| Compound | Symmetry | System | Functional | Minimum optical phonon frequency ω_min at the Γ point (imaginary modes negative) [cm-1] |
|---|---|---|---|---|
| triclinic scandium dioxide | P-1, triclinic | - | MACE-MPA-0 (machine-learned potential) | 101.0 |
| cubic TaW2Ru | F-43m, cubic | - | DFT-LDA | 131.7 |
| graphite (C) | P63/mmc | +2% uniaxial strain along [1-100] | DFT-LDA | 44.81 |
| triclinic C2ClNO | P-1, triclinic | under 1.5 GPa | rVV10 | 77.59 |
| tetragonal K2MoCl4Br2 | I4/mmm, tetragonal | - | r2SCAN meta-GGA | -50.72 |
| rhombohedral niobium(IV) sulfide | R-3m, rhombohedral | (0001) in-plane biaxial strain of -1.5% | DFT-LDA | 239.7 |
| monoclinic ordered Ca2Zn0.5Cd0.5As2 | Cm, monoclinic | - | DFT (PBEsol) | 75.43 |
| LiBS2 | I-42d | - | SevenNet-0+D3(BJ) (machine-learned potential) | 117.0 |
| rhombohedral SnCl3 | R-3, rhombohedral | - | rVV10 | 32.76 |
| rhombohedral ordered Hg0.25Zn0.75S0.75Te0.25 | R3m, rhombohedral | +1.6% strain along [1-100], no Poisson relaxation | DFT (PBEsol) | 11.03 |
| rhombohedral ordered Hg0.2Zn0.8S0.2Te0.8 | R3m, rhombohedral | uniaxial [1-100] strain of +0.5% | Stillinger-Weber (force field) | 30.36 |
| monoclinic Ba2PbSnSe3S | Pm, monoclinic | +2% strain along [001], no Poisson relaxation | DFT (PBEsol) | 35.45 |